| formula | symmetry | system | functional | remark | result |
|---|---|---|---|---|---|
| BaSrAl4O8 | Imm2 | neutral O vacancy (site 2 of 3), 28-atom cell | PBEsol | - | theoretical largest eigenvalue gap in the neighborhood of the Fermi level 2.916 eV; theoretical energy separation between the highest filled and lowest empty states 2.916 eV |
| SnSSe | - | S-site As in a sheet, 1 out of 12 | r2SCAN | - | conduction band minimum below the vacuum level 6.04 eV |
| Cu₄La₄AsP₃ | Imm2 | - | PBEsol | - | density of states N(E) averaged over approximately E_F ± 0.4 eV 0.613 states/eV per atom; alloy formation enthalpy from the P63/mmc parent compounds LaCuP and LaCuAs 2.793 meV per atom |
| HgSbAs | P3m1 | (11-20) surface, film 9.9 angstroms in thickness | r2SCAN | - | conduction band minimum below the vacuum level 3.96 eV |
| Zr2RhAu6 | C2/m | (100) surface, 12.0 Å film | HSE12s | doubtful: it includes the strain energy of another functional's geometry | surface energy per unit area 1.31 J/m^2 |
| Ag5Al4 | I4/mmm | - | r2SCAN | - | atomic volume 16.4 Å3/atom |
| Sb₃AsS₆ | Pmc2₁ | 2D form, 1-layer | HSE06+D3(BJ) | doubtful | conduction band minimum below the vacuum level 4.46 eV |
| Sn₂MgCa₂BaO₈ | P-3 | - | optPBE-vdW | - | CBM effective mass 0.40 m0 |
| delta-AuSn | P63/mmc | Na substituting for Sn, 1 in 16 | r2SCAN | - | lattice parameter along the a axis 4.348 angstrom; cell length c 5.603 angstrom; average distance from the dopant site to its 6 nearest neighbors 2.975 angstrom; atomic volume change ΔΩ/Ω_0 -0.308 % |
| CrZnPO₅ | P-1 | neutral missing O atom (site 1 of 3), 32 atoms per supercell, pure elements as reference | r2SCAN | - | formation energy 4.62 eV |
| SnPb₃SeTe₃ | R3m | Te-site Sb (site 1 of 3), 1 out of 12 | HSE06 | doubtful: the cells may differ in a second way, such as a distortion that only some of them made, so their differences needn't come from the stated change | theoretical largest eigenvalue gap in the neighborhood of the Fermi level 0.625 eV |
| Sc₆Si₂Te₃Se | P-1 | neutral missing Te atom (site 1 of 2), supercell of 36 atoms | r2SCAN | - | density of states N(E) averaged over approximately E_F ± 0.4 eV 0.406 states/eV per atom |